Calculated properties

crystal  case  method  remark  result
bare TiN(100)  bis(ethylcyclopentadienyl)ruthenium adsorbed on a full inhibitor layer of 2,2,6,6-tetramethyl-3,5-heptanedione (enol) (bound by Hthd → C11H19O2* + ½ H2; 1.7 per nm²), 1.78 nm² cell  transition-state theory on rev-vdW-DF2//r2SCAN+rVV10  not checked against measurements; its electronic state is in doubt; with estimated vibrations  log10 of the molecular desorption rate constant in s⁻¹ at 150 °C 12.2
La2O3(0001) (hexagonal, hydroxylated, 10.0 OH/nm²)  bis(ethylcyclopentadienyl)ruthenium adsorbed on a full inhibitor layer of aniline (bound by aniline + OH* → C6H6N* + H2O; 3.3 per nm²), less one molecule per cell,, at a gas pressure of 10 Pa, in a 1.20 nm² simulation cell  transition-state theory on r2SCAN+rVV10  not checked against measurements; the slab has a lower form; the surface has many forms, and lower ones may exist; with estimated vibrations  log10 θ_eq of the intact molecule at 250 °C, neglecting reactions -6.1